First-principles data

amorphous SiO2 with 4.1 OH per nm², (2,4-dimethylpentadienyl)(ethylcyclopentadienyl)ruthenium adsorbed on a full inhibitor layer of bis(dimethylamino)dimethylsilane (bound by SiMe2(NMe2)2 + H* → SiC4H12N* + C2H7N; 2.1 per nm²), less one molecule per cell,, 1.45 nm² cell by r2SCAN+rVV10 (remark: one patch of a glass that a learned potential made; the reference layer relaxed to a lower form; the slab has a lower form) → minimum interatomic distance between H of the adsorbed molecule and O of the substrate surface 2.44 Å, precursor Ru height above the top non-hydrogen atom of the undisturbed layer 0.8 Å, net molecular charge in the adsorbed state (Bader partitioning) 0.01 e